formula & space group & observed & theory & result \\
\hline
wurtzite beryllium telluride & - & BeTe (F-43m): cohesive energy 661 kJ/mol, or 3.43 eV per atom (heats of formation); BeTe (zincblende, F-43m): density 5.09 g/cm³ (calculated density) & DFT-r2SCAN & crystal density 4.99 g cm⁻³; decomposition energy (negative if stable) 6 meV atom⁻¹; E$_{coh}$ 3.49 eV/atom \\
tetragonal CaZr$_2$NbIn$_2$ & P4/mmm & - & DFT-PBEsol & crystal density 6.66 g cm⁻³; decomposition energy (negative if stable) 65 meV atom⁻¹; electronic density of states at the Fermi level N(E$_F$) 0.92 per eV per atom \\
tetragonal Ac$_2$PbSe & P4/mmm & - & r2SCAN+rVV10 & crystal density 8.50 g cm⁻³; decomposition energy (negative if stable) 15 meV atom⁻¹; E$_{coh}$ 4.85 eV/atom; electronic density of states at the Fermi level N(E$_F$) 0.19 per eV per atom \\
MgZn4O5 & P21 & - & DFT-r2SCAN & crystal density 5.14 g cm⁻³; decomposition energy (negative if stable) 20 meV atom⁻¹; E$_{coh}$ 4.06 eV/atom \\
AlSi3C3N & R3m & - & r2SCAN+rVV10 & crystal density 3.24 g cm⁻³; decomposition energy (negative if stable) 34 meV atom⁻¹; E$_{coh}$ 6.39 eV/atom \\
WRu3 & P-6m2 & - & DFT-r2SCAN & crystal density 14.31 g cm⁻³; decomposition energy (negative if stable) 131 meV atom⁻¹; E$_{coh}$ 6.63 eV/atom; electronic density of states at the Fermi level N(E$_F$) 0.98 per eV per atom \\
Zn2Ga2Te3 & I41/amd & - & r2SCAN+rVV10 & crystal density 5.52 g cm⁻³; decomposition energy (negative if stable) 25 meV atom⁻¹; E$_{coh}$ 2.82 eV/atom \\
rhombohedral CuAlSiO$_4$ & R3 & - & r2SCAN+U & crystal density 3.61 g cm⁻³; decomposition energy (negative if stable) 72 meV atom⁻¹ \\
PaSi3 & Pm-3m & - & DFT-PBEsol & crystal density 7.75 g cm⁻³; decomposition energy (negative if stable) -73 meV atom⁻¹; electronic density of states at the Fermi level N(E$_F$) 0.62 per eV per atom \\
orthorhombic Mo$_2$O$_5$Cl$_2$ & Cmc2$_1$ & - & DFT-r2SCAN & crystal density 3.45 g cm⁻³; decomposition energy (negative if stable) 10 meV atom⁻¹; E$_{coh}$ 4.93 eV/atom \\
rhombohedral CuPN$_2$ & R-3m & - & DFT-r2SCAN & crystal density 5.69 g cm⁻³; decomposition energy (negative if stable) 163 meV atom⁻¹; E$_{coh}$ 4.33 eV/atom \\
trigonal ZnHfN$_2$ & P3m1 & - & DFT-r2SCAN & crystal density 9.37 g cm⁻³; decomposition energy (negative if stable) -69 meV atom⁻¹; E$_{coh}$ 5.53 eV/atom \\
tetragonal Mg$_2$SnSiN$_4$ & I-42m & - & DFT-r2SCAN & crystal density 4.33 g cm⁻³; decomposition energy (negative if stable) 74 meV atom⁻¹; E$_{coh}$ 4.67 eV/atom \\
monoclinic arsenic(III) selenide & C2/m & As2Se3 (amorphous): density 4.62 g/cm³ (bulk glass); As2Se3 (phase not stated): cohesive energy 2.93 eV per atom (heats of formation) & r2SCAN+rVV10 & crystal density 5.31 g cm⁻³; decomposition energy (negative if stable) 14 meV atom⁻¹; E$_{coh}$ 2.97 eV/atom \\
Ni3Ga3Al & R3m & - & DFT-r2SCAN & crystal density 7.51 g cm⁻³; decomposition energy (negative if stable) 50 meV atom⁻¹; E$_{coh}$ 4.17 eV/atom; electronic density of states at the Fermi level N(E$_F$) 0.44 per eV per atom \\
rhombohedral Li$_2$PbSnBi$_6$ & R3m & - & r2SCAN+rVV10 & crystal density 8.46 g cm⁻³; decomposition energy (negative if stable) 44 meV atom⁻¹; E$_{coh}$ 2.63 eV/atom; electronic density of states at the Fermi level N(E$_F$) 0.074 per eV per atom \\
YAuC & C2/m & - & DFT-r2SCAN & crystal density 8.68 g cm⁻³; decomposition energy (negative if stable) 146 meV atom⁻¹; E$_{coh}$ 5.57 eV/atom; electronic density of states at the Fermi level N(E$_F$) 0.33 per eV per atom \\
rhombohedral silver chromium thiophosphate & R3 & - & DFT-r2SCAN & crystal density 3.30 g cm⁻³; decomposition energy (negative if stable) 30 meV atom⁻¹; E$_{coh}$ 3.55 eV/atom \\
orthorhombic Y$_2$MnTe$_7$ & Cmmm & - & r2SCAN+rVV10 & crystal density 6.39 g cm⁻³; decomposition energy (negative if stable) 36 meV atom⁻¹; E$_{coh}$ 3.91 eV/atom; electronic density of states at the Fermi level N(E$_F$) 0.26 per eV per atom \\
cubic PtHgSb & F-43m & - & r2SCAN+rVV10 & crystal density 12.91 g cm⁻³; decomposition energy (negative if stable) 164 meV atom⁻¹; E$_{coh}$ 3.39 eV/atom; electronic density of states at the Fermi level N(E$_F$) 0.33 per eV per atom \\
In2Te5(I) & Cc & - & r2SCAN+rVV10 & crystal density 5.87 g cm⁻³; decomposition energy (negative if stable) -6 meV atom⁻¹; E$_{coh}$ 2.85 eV/atom \\
Mg3H4O & P3m1 & - & r2SCAN+rVV10 & crystal density 1.83 g cm⁻³; decomposition energy (negative if stable) 66 meV atom⁻¹; E$_{coh}$ 3.10 eV/atom \\
tetragonal gallium bismide & P4/nmm & - & r2SCAN+rVV10 & crystal density 8.61 g cm⁻³; decomposition energy (negative if stable) 72 meV atom⁻¹; E$_{coh}$ 2.72 eV/atom; electronic density of states at the Fermi level N(E$_F$) 0.36 per eV per atom \\
orthorhombic Ti$_2$N$_2$ICl & Pmma & - & r2SCAN+rVV10 & crystal density 3.59 g cm⁻³; E$_{coh}$ 5.29 eV/atom \\